Q: What does DFT (r2SCAN) give for an O atom (neighbours Ga at 1.85 Å (which has 4 O), Ga at 1.86 Å (4 O), In at 2.13 Å (4 O); 2.95 Å from the defect) at an O vacancy (charge 0; the missing O was bonded to 3 In and 1 Ga; nearest metals In at 1.5 Å, In at 2.1 Å, Ga at 2.5 Å, In at 2.8 Å and Ga at 3.5 Å) in a-InGaZnO4 (remark: not checked against measurements; a learned potential made the glass; with the core hole its sign may differ)?
A: The initial-state O 1s binding-energy shift (relative to its element's mean in the defect-free film) is 0.28 eV and the initial-state O 1s binding-energy shift (relative to the same atom without the defect) is 0.28 eV.

Q: What does DFT (r2SCAN) give for an O atom (bonded to 3 Ga; 2.51 Å from the defect) at interstitial H (charge -1; as H on metal; nearest metals Ga at 1.7 Å, Ga at 2.0 Å, Ga at 2.2 Å, Ga at 2.7 Å and Ga at 2.9 Å) in amorphous GaZnO_x (Ga/Zn = 5/1) (remark: not checked against measurements; a learned potential made the glass; usually not the lowest form at this charge; without the cell's charged background, about 0.2 eV higher per unit of positive charge; with the core hole its sign may differ)?
A: The initial-state O 1s binding-energy shift (relative to its element's mean in the defect-free film) is -0.43 eV and the initial-state O 1s binding-energy shift (relative to the same atom without the defect) is -0.04 eV.

Q: What does DFT (r2SCAN) give for an O atom (bonded to 2 Ga and 1 Zn; 3.05 Å from the defect) at an O vacancy (charge +2; the missing O was bonded to 1 In and 2 Ga; nearest metals Ga at 2.3 Å, In at 2.3 Å, Ga at 2.8 Å, Ga at 3.2 Å and Ga at 3.2 Å) in amorphous In-Ga-Zn oxide (In:Ga:Zn = 1:3:2) (remark: not checked against measurements; a learned potential made the glass; without the cell's charged background, about 0.2 eV higher per unit of positive charge; with the core hole its sign may differ)?
A: The initial-state O 1s binding-energy shift (relative to its element's mean in the defect-free film) is 0.14 eV and the initial-state O 1s binding-energy shift (relative to the same atom without the defect) is -0.17 eV.

Task: estimate the DFT (r2SCAN) result for an O atom (bonded to 1 In, 2 Ga and 1 Zn; 3.05 Å from the defect) at interstitial H (charge -1; as H on metal; nearest metals In at 1.9 Å, In at 2.0 Å, Zn at 2.8 Å, In at 2.9 Å and Ga at 3.2 Å) in amorphous In-Ga-Zn oxide (In:Ga:Zn = 1:4:1) (remark: not checked against measurements; a learned potential made the glass; usually not the lowest form at this charge; without the cell's charged background, about 0.2 eV higher per unit of positive charge; with the core hole its sign may differ).
Answer: initial-state O 1s binding-energy shift (relative to its element's mean in the defect-free film) -0.20 eV and initial-state O 1s binding-energy shift (relative to the same atom without the defect) 0.06 eV

Task: estimate the DFT (r2SCAN) result for an O atom (neighbours Ga at 1.90 Å (which has 4 O), Zn at 1.96 Å (4 O), In at 2.13 Å (5 O), Zn at 2.14 Å (4 O); 2.1 Å from the defect) at an O vacancy (charge +2; the missing O was bonded to 1 Ga and 2 Zn; nearest metals Zn at 2.0 Å, Ga at 2.1 Å, Zn at 2.3 Å, In at 3.5 Å and Ga at 3.6 Å) in a-InGaZnO (In:Ga:Zn = 4:2:3) (remark: not checked against measurements; a learned potential made the glass; without the cell's charged background, about 0.2 eV higher per unit of positive charge; with the core hole its sign may differ).
Answer: initial-state O 1s binding-energy shift (relative to its element's mean in the defect-free film) 0.54 eV and initial-state O 1s binding-energy shift (relative to the same atom without the defect) 1.21 eV

Task: estimate the DFT (r2SCAN) result for an O atom (bonded to 4 Zn; 1.81 Å from the defect) at an O vacancy holding two H (charge +2; as one H on metal and a hydroxyl; the missing O was bonded to 3 In and 1 Zn; nearest metals Zn at 1.9 Å, In at 2.2 Å, In at 2.2 Å, In at 2.7 Å and Zn at 3.3 Å) in amorphous InZnO_x (In/Zn = 1/1) (remark: not checked against measurements; a learned potential made the glass; the structure isn't a minimum in HSE06; without the cell's charged background, about 0.2 eV higher per unit of positive charge; with the core hole its sign may differ).
Answer: initial-state O 1s binding-energy shift (relative to its element's mean in the defect-free film) 0.33 eV and initial-state O 1s binding-energy shift (relative to the same atom without the defect) 0.57 eV

Q: What does DFT (r2SCAN) give for an O atom (bonded to 3 Ga; 3.64 Å from the defect) at interstitial H (charge +1; as a hydroxyl; nearest metals Ga at 2.4 Å, Ga at 2.5 Å, In at 2.7 Å, Ga at 2.8 Å and Ga at 3.0 Å) in amorphous InGaO_x (In/Ga = 1/5) (remark: not checked against measurements; a learned potential made the glass; without the cell's charged background, about 0.2 eV higher per unit of positive charge; with the core hole its sign may differ)?
A: The initial-state O 1s binding-energy shift (relative to its element's mean in the defect-free film) is 0.42 eV and the initial-state O 1s binding-energy shift (relative to the same atom without the defect) is 0.09 eV.

Q: What does DFT (r2SCAN) give for an O atom (bonded to 4 In; 3.54 Å from the defect) at an O vacancy holding two H (charge 0; as two H on metals; the missing O was bonded to 3 In; nearest metals In at 2.0 Å, In at 2.2 Å, In at 2.5 Å, Zn at 2.6 Å and In at 3.6 Å) in amorphous In-Ga-Zn oxide (In:Ga:Zn = 3:1:1) (remark: not checked against measurements; a learned potential made the glass; with the core hole its sign may differ)?
A: The initial-state O 1s binding-energy shift (relative to its element's mean in the defect-free film) is 0.48 eV and the initial-state O 1s binding-energy shift (relative to the same atom without the defect) is -0.02 eV.

Task: estimate the DFT (r2SCAN) result for an O atom (bonded to 2 In and 1 Ga; to 2 In, 1 Ga and 1 Zn without the defect; 2.45 Å from the defect) at an O vacancy (charge +2; the missing O was bonded to 3 In and 1 Ga; nearest metals In at 2.2 Å, In at 2.3 Å, In at 2.4 Å, Ga at 2.4 Å and In at 3.1 Å) in a-InGaZnO (In:Ga:Zn = 4:1:1) (remark: not checked against measurements; a learned potential made the glass; without the cell's charged background, about 0.2 eV higher per unit of positive charge; with the core hole its sign may differ).
Answer: initial-state O 1s binding-energy shift (relative to its element's mean in the defect-free film) 0.18 eV and initial-state O 1s binding-energy shift (relative to the same atom without the defect) 0.35 eV

Q: What does DFT (r2SCAN) give for an O atom (bonded to 1 In, 1 Ga and 2 Zn; 2.76 Å from the defect) at an O vacancy holding one H (charge +1; as H on metal; the missing O was bonded to 2 In and 2 Zn; nearest metals Zn at 1.8 Å, In at 2.1 Å, In at 2.5 Å, Zn at 2.6 Å and In at 3.1 Å) in amorphous In-Ga-Zn oxide (In:Ga:Zn = 3:1:2) (remark: not checked against measurements; a learned potential made the glass; without the cell's charged background, about 0.2 eV higher per unit of positive charge; with the core hole its sign may differ)?
A: The initial-state O 1s binding-energy shift (relative to its element's mean in the defect-free film) is 0.35 eV and the initial-state O 1s binding-energy shift (relative to the same atom without the defect) is 0.04 eV.

Q: What does DFT (r2SCAN) give for an O atom (bonded to 3 In; 3.28 Å from the defect) at an O vacancy (charge +2; the missing O was bonded to 3 In and 1 Zn; nearest metals In at 2.1 Å, Zn at 2.1 Å, In at 2.3 Å, In at 2.7 Å and In at 3.3 Å) in a-InGaZnO (In:Ga:Zn = 2:1:2) (remark: not checked against measurements; a learned potential made the glass; without the cell's charged background, about 0.2 eV higher per unit of positive charge; with the core hole its sign may differ)?
A: The initial-state O 1s binding-energy shift (relative to its element's mean in the defect-free film) is -0.01 eV and the initial-state O 1s binding-energy shift (relative to the same atom without the defect) is 0.06 eV.

Q: What does DFT (r2SCAN) give for an O atom (bonded to 2 In and 2 Ga; 3.47 Å from the defect) at interstitial H (charge -1; as H on metal; nearest metals In at 1.8 Å, In at 2.1 Å, Ga at 3.3 Å, Zn at 3.4 Å and In at 3.6 Å) in a-InGaZnO (In:Ga:Zn = 2:2:1) (remark: not checked against measurements; a learned potential made the glass; usually not the lowest form at this charge; without the cell's charged background, about 0.2 eV higher per unit of positive charge; with the core hole its sign may differ)?
A: The initial-state O 1s binding-energy shift (relative to its element's mean in the defect-free film) is 0.34 eV and the initial-state O 1s binding-energy shift (relative to the same atom without the defect) is -0.23 eV.

Q: What does DFT (r2SCAN) give for an O atom (neighbours Zn at 1.83 Å (which has 3 O), Ga at 1.85 Å (4 O), Zn at 1.95 Å (5 O); 3.5 Å from the defect) at an O vacancy holding one H (charge +1; as H on metal; the missing O was bonded to 1 Ga and 2 Zn; nearest metals Ga at 1.8 Å, Zn at 2.0 Å, Zn at 2.5 Å, Zn at 3.5 Å and Zn at 3.7 Å) in amorphous In-Ga-Zn oxide (In:Ga:Zn = 1:1:2) (remark: not checked against measurements; a learned potential made the glass; without the cell's charged background, about 0.2 eV higher per unit of positive charge; with the core hole its sign may differ)?
A: The initial-state O 1s binding-energy shift (relative to its element's mean in the defect-free film) is -0.17 eV and the initial-state O 1s binding-energy shift (relative to the same atom without the defect) is 0.42 eV.

Q: What does DFT (r2SCAN) give for an O atom (bonded to 1 In and 3 Zn; 3.46 Å from the defect) at an O vacancy holding two H (charge 0; as two H on metals; the missing O was bonded to 2 In and 1 Ga; nearest metals Ga at 1.8 Å, In at 2.1 Å, Zn at 3.0 Å, In at 3.2 Å and Zn at 3.4 Å) in a-InGaZnO (In:Ga:Zn = 5:1:6) (remark: not checked against measurements; a learned potential made the glass; includes a lasting rearrangement of the glass; with the core hole its sign may differ)?
A: The initial-state O 1s binding-energy shift (relative to its element's mean in the defect-free film) is -0.15 eV and the initial-state O 1s binding-energy shift (relative to the same atom without the defect) is -0.13 eV.

Task: estimate the DFT (r2SCAN) result for an O atom (bonded to 1 In, 1 Ga and 2 Zn; 2.61 Å from the defect) at an O vacancy holding two H (charge +2; as one H on metal and a hydroxyl; the missing O was bonded to 1 Ga and 3 Zn; nearest metals Ga at 1.8 Å, Zn at 2.1 Å, Zn at 2.3 Å, Zn at 2.8 Å and Zn at 3.3 Å) in a-InGaZnO (In:Ga:Zn = 1:3:6) (remark: not checked against measurements; a learned potential made the glass; the structure isn't a minimum in HSE06; without the cell's charged background, about 0.2 eV higher per unit of positive charge; with the core hole its sign may differ).
Answer: initial-state O 1s binding-energy shift (relative to its element's mean in the defect-free film) 0.45 eV and initial-state O 1s binding-energy shift (relative to the same atom without the defect) 0.36 eV

Task: estimate the DFT (r2SCAN) result for an O atom (bonded to 3 In; 2.58 Å from the defect) at interstitial H (charge -1; as H on metal; nearest metals In at 1.8 Å, In at 2.2 Å, In at 2.5 Å, In at 3.0 Å and In at 3.1 Å) in amorphous InGaO_x (In/Ga = 3/1) (remark: not checked against measurements; a learned potential made the glass; usually not the lowest form at this charge; without the cell's charged background, about 0.2 eV higher per unit of positive charge; with the core hole its sign may differ).
Answer: initial-state O 1s binding-energy shift (relative to its element's mean in the defect-free film) -0.67 eV and initial-state O 1s binding-energy shift (relative to the same atom without the defect) -0.11 eV

Task: estimate the DFT (r2SCAN) result for an O atom (bonded to 3 In; 2.04 Å from the defect) at interstitial H (charge -1; as a hydroxyl; nearest metals In at 2.7 Å, In at 2.7 Å, In at 2.8 Å, In at 3.0 Å and In at 3.1 Å) in a-In2O3 (remark: not checked against measurements; a learned potential made the glass; it may ionize in a larger cell; metals trap two of the electrons, and in HSE06 such forms are almost never as stable as charge +1; without the cell's charged background, about 0.2 eV higher per unit of positive charge; with the core hole its sign may differ).
Answer: initial-state O 1s binding-energy shift (relative to its element's mean in the defect-free film) -0.44 eV and initial-state O 1s binding-energy shift (relative to the same atom without the defect) 0.11 eV

Q: What does DFT (r2SCAN) give for an O atom (bonded to 4 Zn; 3.34 Å from the defect) at an O vacancy (charge +2; the missing O was bonded to 1 Ga and 3 Zn; nearest metals Ga at 2.1 Å, Zn at 2.2 Å, Zn at 2.4 Å, Zn at 3.1 Å and Zn at 3.1 Å) in amorphous GaZnO_x (Ga/Zn = 1/2) (remark: not checked against measurements; a learned potential made the glass; without the cell's charged background, about 0.2 eV higher per unit of positive charge; with the core hole its sign may differ)?
A: The initial-state O 1s binding-energy shift (relative to its element's mean in the defect-free film) is 0.02 eV and the initial-state O 1s binding-energy shift (relative to the same atom without the defect) is -0.11 eV.

Q: What does DFT (r2SCAN) give for an O atom (bonded to 3 In and 1 Zn; 2.67 Å from the defect) at interstitial H (charge -1; as H on metal; nearest metals In at 1.8 Å, In at 2.1 Å, In at 2.7 Å, Zn at 3.1 Å and Zn at 3.4 Å) in amorphous InZnO_x (In/Zn = 2/1) (remark: not checked against measurements; a learned potential made the glass; usually not the lowest form at this charge; without the cell's charged background, about 0.2 eV higher per unit of positive charge; with the core hole its sign may differ)?
A: The initial-state O 1s binding-energy shift (relative to its element's mean in the defect-free film) is 0.51 eV and the initial-state O 1s binding-energy shift (relative to the same atom without the defect) is -0.28 eV.

Q: What does DFT (r2SCAN) give for an O atom (bonded to 1 In and 2 Ga; 3.27 Å from the defect) at an O vacancy (charge +2; the missing O was bonded to 1 In and 2 Ga; nearest metals In at 2.1 Å, Ga at 2.3 Å, Ga at 2.5 Å, Ga at 2.6 Å and Ga at 3.5 Å) in a-InGaZnO (In:Ga:Zn = 2:3:1) (remark: not checked against measurements; a learned potential made the glass; without the cell's charged background, about 0.2 eV higher per unit of positive charge; with the core hole its sign may differ)?
A: The initial-state O 1s binding-energy shift (relative to its element's mean in the defect-free film) is 0.09 eV and the initial-state O 1s binding-energy shift (relative to the same atom without the defect) is 0.02 eV.

Task: estimate the DFT (r2SCAN) result for an O atom (bonded to 1 Ga and 3 Zn; to 1 Ga and 2 Zn without the defect; 3.06 Å from the defect) at interstitial H (charge -1; as a hydroxyl; nearest metals Zn at 2.5 Å, Zn at 2.6 Å, Zn at 2.7 Å, Zn at 3.0 Å and Zn at 3.0 Å) in amorphous GaZnO_x (Ga/Zn = 1/5) (remark: not checked against measurements; a learned potential made the glass; it may ionize in a larger cell; metals trap two of the electrons, and in HSE06 such forms are almost never as stable as charge +1; without the cell's charged background, about 0.2 eV higher per unit of positive charge; with the core hole its sign may differ).
Answer: initial-state O 1s binding-energy shift (relative to its element's mean in the defect-free film) 0.09 eV and initial-state O 1s binding-energy shift (relative to the same atom without the defect) 0.59 eV

Task: estimate the DFT (r2SCAN) result for an O atom (bonded to 2 In and 2 Zn; 2.98 Å from the defect) at interstitial H (charge +1; as a hydroxyl; nearest metals Zn at 2.3 Å, Ga at 2.5 Å, Zn at 2.5 Å, In at 2.6 Å and Zn at 2.9 Å) in a-InGaZnO (In:Ga:Zn = 1:1:4) (remark: not checked against measurements; a learned potential made the glass; includes a lasting rearrangement of the glass; without the cell's charged background, about 0.2 eV higher per unit of positive charge; with the core hole its sign may differ).
Answer: initial-state O 1s binding-energy shift (relative to its element's mean in the defect-free film) 0.27 eV and initial-state O 1s binding-energy shift (relative to the same atom without the defect) 0.49 eV

Task: estimate the DFT (r2SCAN) result for an O atom (neighbours Ga at 1.88 Å (which has 3 O), Ga at 1.92 Å (5 O), Zn at 1.99 Å (4 O); 1.79 Å from the defect) at an O vacancy holding one H (charge -1; as H on metal; the missing O was bonded to 2 Ga and 2 Zn; nearest metals Ga at 1.3 Å, Zn at 1.8 Å, Zn at 2.1 Å, Zn at 3.2 Å and Zn at 3.4 Å) in amorphous GaZnO_x (Ga/Zn = 1/1) (remark: not checked against measurements; a learned potential made the glass; metals trap two of the electrons, and in HSE06 such forms are almost never as stable as charge +1; without the cell's charged background, about 0.2 eV higher per unit of positive charge; with the core hole its sign may differ).
Answer: initial-state O 1s binding-energy shift (relative to its element's mean in the defect-free film) -0.97 eV and initial-state O 1s binding-energy shift (relative to the same atom without the defect) -0.85 eV

Task: estimate the DFT (r2SCAN) result for an O atom (neighbours Ga at 1.83 Å (which has 4 O), Ga at 1.84 Å (4 O), Ga at 1.86 Å (4 O); 2.45 Å from the defect) at an O vacancy holding one H (charge +1; as H on metal; the missing O was bonded to 3 Ga; nearest metals Ga at 1.8 Å, Ga at 1.8 Å, Ga at 2.6 Å, Ga at 3.1 Å and Ga at 3.4 Å) in a-Ga2O3 (remark: not checked against measurements; a learned potential made the glass; without the cell's charged background, about 0.2 eV higher per unit of positive charge; with the core hole its sign may differ).
Answer: initial-state O 1s binding-energy shift (relative to its element's mean in the defect-free film) 0.55 eV and initial-state O 1s binding-energy shift (relative to the same atom without the defect) 0.57 eV